Computed values

Compound & System & Functional & Remark & Result \\
\hline
interstitial C atom beneath the W(100) surface & most stable subsurface site within 2.15 Å of the surface, 1.2 C per nm² & rev-vdW-DF2 & - & frozen-host frequency of the lowest-lying of the three vibrational modes of the carbon atom 406 cm^-1; wavenumber ν̃ of the second highest of three localised carbon vibrations in a static lattice 524 cm^-1; C vibrational frequency (highest of three modes, frozen lattice) 735 cm^-1 \\
additional C atom in a-W$_{4}$N & single cell, lowest-energy configuration, local environment W (2.05, 2.06, 2.15, 2.17, 2.31, 2.36 Å) & DFT-r2SCAN & a most stable site has a host atom moved to another place, and a lower one may have been missed; a learned potential made the glass & C vib. freq. (lowest of 3, fixed host) 384 cm^-1; frozen-host C vibrational frequency ν$_{2}$ (second of three in ascending order) 613 cm^-1; C vibrational frequency (frozen host, highest of three modes) 764 cm^-1 \\
additional C atom in a-Al$_{60}$Ti$_{40}$ & in one cell, at the highest saddle of the easiest endless path, with nearby atoms Al 1.94, Ti 2.01, Ti 2.01, Ti 2.07, Al 2.13 Å away & DFT-r2SCAN & a learned potential made the glass; no mode is imaginary here, as the unstable one also moves the host & C vib. freq. (lowest of 3, fixed host) 342 cm^-1; frozen-host C vibrational frequency ν$_{2}$ (second of three in ascending order) 490 cm^-1; C vibrational frequency (frozen host, highest of three modes) 679 cm^-1 \\
an extra C atom in amorphous Ta36Si14N50 & in one cell, at the most stable site, with nearby atoms Ta 2.03, Ta 2.21, Ta 2.25, Ta 2.39, Ta 2.58 Å away & DFT-r2SCAN & a most stable site has a host atom moved to another place, and a lower one may have been missed; a learned potential made the glass & C vib. freq. (lowest of 3, fixed host) 333 cm^-1; frozen-host C vibrational frequency ν$_{2}$ (second of three in ascending order) 519 cm^-1; C vibrational frequency (frozen host, highest of three modes) 793 cm^-1 \\